Compound  Space group  System  Functional  Remark  Result
Y3AlC3  Pmma  O substituting for C (next to 1 Al), 1 in 12  r²SCAN+rVV10  -  N(E) within ~0.4 eV of E_F 0.292 states/eV per atom
ZrIr7  Fm-3m  -  vdW-DF-cx  -  N(E) within ~0.4 eV of E_F 0.754 states/eV per atom
TaWV2S8  Pmm2  Fe substituting for V (site 1 of 2), 1 in 4  LDA  -  N(E) within ~0.4 eV of E_F 0.416 states/eV per atom; net spin magnetic moment per cell 0.001 Bohr magnetons; highest spin magnetic moment among all atomic sites 0.001 Bohr magnetons
Zr6PdIn  Pm-3  neutral vacant palladium site, simulation box of 32 atoms  MS-PBEl  -  N(E) within ~0.4 eV of E_F 1.071 states/eV per atom
GdAl3C3  P63/mmc  -  HSE06  -  N(E) within ~0.4 eV of E_F 0.015 states/eV per atom; highest spin magnetic moment among all atomic sites 7.002 Bohr magnetons
Co3AgPd2Sb6  R-3  -  HSE12  doubtful: the run may have ended in a false, metastable or unconverged electronic or spin state  N(E) within ~0.4 eV of E_F 0.328 states/eV per atom; excess enthalpy over a mechanical mixture of P-3m1 CoPdSb2 and P-3m1 CoAgSb2 1.553 meV atom⁻¹
Sc2AlN  P63/mmc  In substituting for Al, 1 in 8  HSE06  -  N(E) within ~0.4 eV of E_F 0.411 states/eV per atom
CaLa2Bi9  P4/mmm  -  PBEsol  -  N(E) within ~0.4 eV of E_F 0.532 states/eV per atom
TiZnIn2  P4/mmm  substitutional manganese on the titanium site, dopant: Mn, 25%  HSE12s  doubtful: the cells may be in different spin or electronic states, so their differences needn't come from the stated change  N(E) within ~0.4 eV of E_F 0.295 states/eV per atom
Sc3Ag4Ge2  P31m  -  HSEsol  -  N(E) within ~0.4 eV of E_F 0.353 states/eV per atom
ZrRuRhGa  F-43m  Ti substituting for Zr, 1 in 8  r2SCAN  -  N(E) within ~0.4 eV of E_F 0.146 states/eV per atom
Ir2Cu3Al3  P3m1  -  optB88-vdW  -  N(E) within ~0.4 eV of E_F 0.373 states/eV per atom
IrPt2  P-3m1  -  r2SCAN  -  N(E) within ~0.4 eV of E_F 1.326 states/eV per atom
Heusler FeCo2Ge  Fm-3m  substitutional cadmium on the cobalt site, 1 out of 16  MS-B86bl  -  N(E) within ~0.4 eV of E_F 0.619 states/eV per atom; spin polarization around the Fermi energy -48.90 %; net spin magnetic moment per cell 46.49 Bohr magnetons; highest spin magnetic moment among all atomic sites 3.068 Bohr magnetons
D0c Pt3Al  -  substitutional lithium on the aluminum site, 1 out of 8  PBEsol  doubtful: the cells may differ in a second way, such as a distortion that only some of them made, so their differences needn't come from the stated change  N(E) within ~0.4 eV of E_F 0.611 states/eV per atom
In12SnBi3  P4/mmm  neutral vacant indium site (site 5 of 5), simulation box of 32 atoms  LDA  doubtful  N(E) within ~0.4 eV of E_F 0.435 states/eV per atom
Cr2TiHf2N5  R-3m  neutral hafnium antisite on the titanium site, simulation box of 40 atoms  r²SCAN+rVV10  -  N(E) within ~0.4 eV of E_F 0.273 states/eV per atom; spin polarization around the Fermi energy -4.15 %; net spin magnetic moment per cell 21.82 Bohr magnetons; highest spin magnetic moment among all atomic sites 2.471 Bohr magnetons
SrRuIrSi2  I-4m2  -  r2SCAN  -  N(E) within ~0.4 eV of E_F 0.386 states/eV per atom
IrCu2Al4  Cmmm  neutral vacant iridium site, simulation box of 28 atoms  PBEsol  -  N(E) within ~0.4 eV of E_F 0.238 states/eV per atom
Y15LuAs2P6Te8  Cm  -  OFR2  -  N(E) within ~0.4 eV of E_F 0.363 states/eV per atom
CaTl3  Pm-3m  neutral thallium antisite on the calcium site, simulation box of 32 atoms  HSE12s  -  N(E) within ~0.4 eV of E_F 0.452 states/eV per atom
Hf3ZrBi2As2  P3m1  substitutional silicon on the arsenic site (next to 6 Hf), 1 out of 8  r²SCAN+SOC  -  N(E) within ~0.4 eV of E_F 0.345 states/eV per atom
Sr2TiPd3As4  P-4m2  neutral titanium antisite on the palladium site (5-fold site), simulation box of 40 atoms  PBEsol  -  N(E) within ~0.4 eV of E_F 0.541 states/eV per atom
Ti2Co3Al  P4/mmm  neutral Co vacancy (next to 4 Al and 4 Ti), 24-atom cell  r2SCAN  -  N(E) within ~0.4 eV of E_F 0.510 states/eV per atom; spin polarization around the Fermi energy 43.10 %; net spin magnetic moment per cell 7.559 Bohr magnetons; highest spin magnetic moment among all atomic sites 1.372 Bohr magnetons